formula  symmetry  functional  result
BiInO3  Pcca  r2SCAN  electron mass (along a) 0.31 m_e; electron mass (along c) 0.36 m_e; electron mass (along b) 0.38 m_e
Sr14Nb6O29  P1, No. 1  r2SCAN  electron mass (at 9° from the normal to the bc plane) 2.1 m_e; electron mass (at 8° from b) 5.4 m_e
Na3NdHo2Se6  C2/m  r²SCAN+rVV10  electron mass (along a) 0.44 m_e; electron mass (along b) 0.45 m_e; electron mass (normal to the ab plane) 0.65 m_e
Y(SH)2I  P21/m, No. 11  r²SCAN+rVV10  electron mass (along b) 0.45 m_e; electron mass (at 12° from [10−1]) 1.0 m_e; electron mass (at 11° from [101]) 1.4 m_e
α-quartz BeF2  P3121  r2SCAN  electron mass (in the ab plane) 0.66 m_e; electron mass (along c) 0.65 m_e
Na4BaBr6  Cmcm  r²SCAN+rVV10  electron mass (along a) 0.49 m_e; electron mass (along b) 0.89 m_e
RbLiCrO4  P31c, No. 159  r2SCAN  electron mass (in the ab plane) 48 m_e; electron mass (along c) 4.5 m_e
Sr2Mn2O4Se  Pnma, No. 62  r2SCAN  electron mass (along a) 1.3 m_e; electron mass (along b) 5.1 m_e; electron mass (along c) 10 m_e
3R-MoSeS  R3m  r²SCAN+rVV10  electron mass (in the ab plane) 0.74 m_e; electron mass (along c) 0.64 m_e
CsCaPmCl6  P-31c, No. 163  r²SCAN+rVV10  electron mass (in the ab plane) 7.8 m_e; electron mass (along c) 28 m_e
CsGaBr3  P21/c, No. 14  r²SCAN+rVV10  electron mass (at 2° from a) 0.89 m_e; electron mass (along b) 2.1 m_e; electron mass (at 2° from the normal to the ab plane) 4.4 m_e
K2LaCeO4  P2/m, No. 10  r²SCAN+U  electron mass (at 2° from the normal to the ab plane) 0.72 m_e; electron mass (at 2° from a) 0.97 m_e; electron mass (along b) 1.0 m_e
LaAg(SeO4)2  P-3m1, No. 164  r2SCAN  electron mass (in the ab plane) 0.51 m_e; electron mass (along c) 0.70 m_e
Tl2Cd(TeO3)2  C2/m, No. 12  r²SCAN+rVV10  electron mass (along b) 0.39 m_e; electron mass (at 7° from a) 0.58 m_e; electron mass (at 7° from the normal to the ab plane) 1.6 m_e
NaGa2I3  I4/mmm, No. 139  r²SCAN+rVV10  electron mass (in the ab plane) 0.26 m_e; electron mass (along c) 1.0 m_e
RbHgIrCl6  P312, No. 149  r²SCAN+rVV10  electron mass (in the ab plane) 1.4 m_e; electron mass (along c) 1.2 m_e